Simulation summary

According to harmonic transition-state theory on rev-vdW-DF2, the reaction Ru(Me-amd)2(CO)2* → Ru(CH3NC(CH3)NCH2)(Me-amd)(CO)2* + H* on Ru(0001) precovered with 5.0 CH3 per nm² (1.59 nm² cell, Me-amd: N,N'-dimethylacetamidinate) (remark: this method missed its lab check on clean surfaces' barriers; any barrier to entering the layer is left out; may be too fast, as any rise to the separated fragments isn't counted) has a log10 of the unblocked reaction probability per gas-surface encounter at 300 °C (no blocking by the layer) of 0.0.
According to harmonic transition-state theory on optB88-vdW//rev-vdW-DF2, the reaction Rh(C2H4)2(acac)* → Rh(CH3C(O)CHC(CH2)O)(C2H4)2* + H* on Rh(111) precovered with 7.6 CO per nm² (1.57 nm² cell, acac: acetylacetonate) (remark: the same calculation in rev-vdW-DF2 missed its lab check on clean surfaces' barriers; any barrier to entering the layer is left out; may be too fast, as any rise to the separated fragments isn't counted) has a log10 of the unblocked reaction probability per gas-surface encounter at 300 °C (no blocking by the layer) of 0.0.
According to harmonic transition-state theory on r²SCAN+rVV10//rev-vdW-DF2, Mo((CH3)3CN)2Cl2(ads) → Mo((CH3)3CN)2Cl(ads) + Cl(ads) on the Mo(110) surface precovered with 11.4 O atoms per nm² (lateral cell area: 1.75 nm²) (remark: the same calculation in rev-vdW-DF2 missed its lab check on clean surfaces' barriers; the layer has a lower arrangement that the search missed; the barrier may be too high, as the path starts above the reactants' lowest state; the layer rearranges into a higher form than its reference, and a lower one may exist; may be too fast, as any rise to the separated fragments isn't counted) has a log10 of the unblocked reaction probability per gas-surface encounter at 300 °C (no blocking by the layer) of 0.0.
According to harmonic transition-state theory on RPBE//rev-vdW-DF2, the reaction Ir(C2H4)2(acac)* → Ir(C2H4)(acac)* + C2H4* on Ir(111) precovered with 15.5 Zn per nm² (1.61 nm² cell, acac: acetylacetonate) (remark: may be too fast, as any rise to the separated fragments isn't counted) has a log10 of the reaction probability per incident gas molecule at 300 °C of -20.8.